DFT results

Calculations on a film with its surfaces parallel to the (001) planes of TaNb2 (about 10 Å thick, with Ni for the outermost Nb) with PBEsol yield an average distance from each atom to its closest neighbor of 2.643 Å, an out-of-plane distance between the outermost atoms of 7.153 Å and a minimum distance d_min from a substitution site to any atom in the rest of the slab of 2.571 Å.
Calculations on the WMo9(101) surface (space group P4/mmm, tetragonal) (9.2 Å film) with r²SCAN yield an average distance from each atom to its closest neighbor of 2.609 Å, a geometric slab thickness excluding atomic radii of 8.262 Å and a shortest interatomic contact of 2.523 Å.